Calculated properties

abstraction Ta(CH3O)5(g) + Cl(g) → Ta(CH3O)4(HCHO)(g) + HCl(g) | PW6B95-D3(BJ)//ωB97X-D3(BJ) (remark: the same calculation in ωB97M-V missed its lab check on transition metals' reaction enthalpies) | Δ_rH(298 K) -44.3 kJ/mol
amorphous In-Ga oxide (In:Ga = 3:1), In atom (bonded to 5 O at 2.06 to 2.25 Å), defect-free, quenched sample 6 | r2SCAN with semicore states (remark: such values missed their lab check, which had only other elements; a learned potential made the glass) | ¹¹⁵In C_Q 254 MHz
β-Si3N4(0001) surface with 6.0 Cl atoms and 6.0 NH groups per nm², etch step (*N)2(*NH)SiCl + HCl(g) → (*N)(*NH)SiCl2 + *NH (HCl breaking the Si-N back bond (to *N)), 1.50 nm² supercell | RPBE//r2SCAN+rVV10 (remark: not checked against measurements) | E_ads of the reactant (negative if bound) 0.03 eV | energy change on forming the product from the separated reactants at the most favourable site identified 1.39 eV
the gas-phase dissociative ionization e⁻ + SiMe3(OiPr) → SiMe3 + OiPr⁺ (rearranged) + 2 e⁻ | CCSD(T)//ωB97X-D3(BJ) (remark: not checked against measurements) | thermodynamic threshold energy at 0 K 10.86 eV